At the r²SCAN+rVV10 level, GaAlS3 (P21/m) shows a mh* (7° from a) of 0.47 mₑ, a hole mass 7° off the ab-plane normal of 3.3 mₑ and an effective mass of holes in the b direction of 5.5 mₑ.
At the r2SCAN meta-GGA level, the Ta-Nb-Ru compound Ta2Nb3Ru (Cmmm, no. 65) shows a bare Drude plasma energy of 5.67 eV, a lowest unscreened intraband plasma energy over electric-field directions of 5.26 eV, an energy of the lowest-lying plasmon of 22.57 eV, a plasmonic quality factor −ε1/ε2 at 633 nm of 0.17, a solar absorptance αs (opaque) of 33 % and a visible transmittance T_vis at a film thickness of 10 nm of 15 %.
According to r2SCAN meta-GGA, Sr2Pt4AlSi3 (strontium platinum aluminum silicide) (P-4m2, no. 115) has a maximum ρλ over the transport axes of 32.1 ×10⁻¹⁶ Ω m².
At the r2SCAN meta-GGA level, K3Ca2SbO6 (C2/m, no. 12) shows a principal EFG component Vzz at the Ca site of 3.92 ×10²¹ V/m², a (Vxx − Vyy)/Vzz at the Ca site of 0.02, a size of the Ca NMR quadrupolar coupling CQ of 3.86 MHz, a highest Ca NQR frequency of 0.828 MHz, a principal EFG component Vzz at the Sb site of 1.93 ×10²¹ V/m² and a (Vxx − Vyy)/Vzz at the Sb site of 0.10.
At the r²SCAN+U level, NiCr(PO4)2 (P21/m) shows a net magnetization of 0.0 Bohr magnetons per atom.
At the r²SCAN+rVV10 level, the Sr-La-Rh compound SrLaRh (R-3m, no. 166) shows a real dielectric function ε1(633 nm) of 1.3 and an imaginary permittivity ε″ at 633 nm of 12.
At the r²SCAN shifted to the HSE06 gap level, Na3ErSc2Se6 (sodium erbium scandium selenide) (C2/m, no. 12) shows a n(589 nm, E ⊥ ab) of 2.45, a refractive index for 589 nm light polarised parallel to the b-axis of 2.71 and a na(589 nm) of 2.71.
According to HSE06 hybrid DFT, Ag2PoI4 (I4/m, no. 87) has a computed Eg^dir of 2.36 eV, a computed band gap with SOC of 2.33 eV and a computed smallest same-k valence-to-conduction gap with SOC of 2.35 eV.
According to r2SCAN meta-GGA, K2Yb2BiAs (potassium ytterbium bismuth arsenide) (P4mm, no. 99) has a bandgap (r2SCAN, SOC not included) of 0.12 eV.
According to r2SCAN meta-GGA, potassium aluminum molybdate (P-3m1, no. 164) has a K0 of 44 GPa.
According to r2SCAN meta-GGA, the La-Mg-Ir compound La3MgIr (P-1, no. 2) has a computed band gap of 0.0 eV.
At the HSE06 hybrid DFT level, Ra2Ag5CmS6 (C2/m, no. 12) shows a computed Eg^dir of 2.25 eV and a computed band gap with SOC of 2.24 eV.